compound  space group  system  method  remark  result
Si$_{2}$GeO$_{6}$  #21  ε_[100] = -0.8%, uniaxial  PBE  -  energy relative to the unstrained cell 0.404 meV/atom; uniaxial stress, positive in tension -0.943 GPa
IrPt$_{3}$Ge$_{4}$  #6  keeping the IrPt$_{3}$Si$_{4}$ lattice  MS2  -  density of states within about 0.2 eV of the Fermi level 0.234 states/eV per atom
La$_{2}$TiFeO$_{6}$  #123  -  SevenNet-0 (machine-learned potential)  -  lowest optical phonon at the zone centre (negative if imaginary) -134.2 cm⁻¹
Sb$_{3}$B$_{5}$N$_{8}$  #156  -  r2SCAN+SOC  doubtful: it includes the strain energy of another functional's geometry  formation energy 0.2 eV per atom
LuSbO$_{3}$  #148  -  PBEsol  -  electron effective mass 0.61 electron masses
Ru3Ir  Pmm2  -1.5% biaxial strain in the (010) plane  r2SCAN  -  longest distance from Ir to its first shell of neighbours 2.678 Å; strain normal to the (010) plane 0.796 %
ordered CdSe$_{0.5}$Te$_{0.5}$  #115  -  Stillinger-Weber (force field)  -  bulk modulus 47 GPa
SnSi4C5  I-4m2  -  PBE  -  electron effective mass 0.30 electron masses
ordered Cd$_{0.5}$Zn$_{0.5}$Ge$_{2}$O$_{5}$  #38  ε$_{biax}$ = -2.4% in the (001) plane, all other strains zero  LDA  doubtful  hole mass (harmonic mean over directions) 1.260 m_e
ordered Hf$_{0.5}$Ti$_{1.5}$CN  #25  -  GFN1-xTB (tight binding)  -  lowest optical phonon at the zone centre (negative if imaginary) 136.7 cm⁻¹
spinel MnO$_{2}$  -  -2.25% (001) biaxial strain  PBEsol  -  magnetic moment 1.0 μB per atom
MgCdZnTe3  P3m1  -  SevenNet-0+D3(BJ) (machine-learned potential)  -  volume 32 Å³ per atom